DFT results

Formula & System & Theory & Remark & Result \\
\hline
rock salt-type Al$_{0.67}$Sc$_{0.33}$N:Zn,Ti (2.08% Zn, 2.08% Ti, relative to all cations) & zero stress, one Al$_{30}$Sc$_{16}$TiZnN$_{48}$ special quasirandom structure (SQS) & r2SCAN+rVV10 & not checked against measurements & a-axis lattice constant 4.222 Å \\
rutile TiO2 with 1 Y for Ti and 1 P for Ti in 16 formula units & lowest arrangement found, stress-free, space group P1, the ideal rutile cell's axes a ≤ b & r2SCAN+rVV10 & not checked against measurements; the rutile cell can't hold a distortion that may lower it & a-axis lattice constant 4.633 Å; length of lattice vector b 4.654 Å; lattice constant c 2.973 Å; volume per formula unit 32.05 Å³; maximum lattice angle deviation from 90° 0.7 degrees \\
polar orthorhombic (Pca21) ZrO2 with N on 3.12% of the anion sites and Cl on 3.12% of the anion sites & stress-free, Zr32O60N2Cl2 cell & r2SCAN+rVV10 & not checked against measurements & a-axis lattice constant 5.303 Å; unit-cell dimension along the b axis 5.097 Å; c 5.113 Å \\
Hf$_{0.5}$Zr$_{0.5}$O$_{2}$ (polar orthorhombic, No. 29) doped with Y on 12.5% of cation sites and F on 6.25% of anion sites & zero stress, one Hf$_{14}$Zr$_{14}$Y$_{4}$O$_{60}$F$_{4}$ special quasirandom structure (SQS) & LDA & not checked against measurements & a-axis lattice constant 5.227 Å; unit-cell dimension along the b axis 5.038 Å; c 5.065 Å \\
Mg/Ta co-doped zinc-blende GaN (8.33% Mg and 4.17% Ta, as fractions of cation sites) & zero stress, one Ga$_{42}$Mg$_{4}$Ta$_{2}$N$_{48}$ special quasirandom structure (SQS) & LDA & not checked against measurements & a-axis lattice constant 4.489 Å \\
rock salt-type AlN:In,Y (12.5% In, 12.5% Y, relative to all cations) & zero stress, one Al$_{36}$In$_{6}$Y$_{6}$N$_{48}$ special quasirandom structure (SQS) & PBEsol & not checked against measurements & a-axis lattice constant 4.270 Å \\
Li/B co-doped zinc-blende ZnO (4.17% Li and 4.17% B, as fractions of cation sites) & zero stress, one Zn$_{44}$Li$_{2}$B$_{2}$O$_{48}$ special quasirandom structure (SQS) & r2SCAN & not checked against measurements & a-axis lattice constant 4.500 Å \\
rock salt-type GaN:Zn,Ge (16.7% Zn, 16.7% Ge, relative to all cations) & zero stress, one Ga$_{32}$Zn$_{8}$Ge$_{8}$N$_{48}$ special quasirandom structure (SQS) & r2SCAN+rVV10 & not checked against measurements & a-axis lattice constant 4.221 Å \\